DFT results

crystal  case  functional  remark  ¹⁷O NMR quadrupolar coupling parameter C_Q [MHz]
amorphous InGaZnO4 (cooled at 3 K/ps)  O atom (bonded to 1 Ga and 2 Zn; 3.03 Å from the defect) at an O vacancy holding one H (charge -1; as H on metal; the missing O was bonded to 2 In and 1 Ga; nearest metals Ga at 1.5 Å, In at 1.8 Å, In at 2.3 Å, Zn at 3.1 Å and Zn at 3.2 Å)  LAK on r²SCAN geometries  such values missed their lab check; a learned potential made the glass; it may ionize in a larger cell; metals trap two of the electrons, and in HSE06 such forms are almost never as stable as charge +1  5.12